We ran HSE06 on Na2LiBi3ZrS8 [C2/m] and found that its D_calc is 4.730 g/cm³, its avg. NN distance rNN is 2.708 Å, its lattice constant a is 13.71 Å, its b-axis length is 7.949 Å, its cell parameter along the c axis is 8.045 Å and its cell angle beta (conventional cell) is 124.6 deg.